Computed values

hybrid DFT (HSE06) run on LaMoN3 (P2_1/m), under biaxial strain of +1% in the (001) plane finished: calculated smallest direct gap = 2.414 eV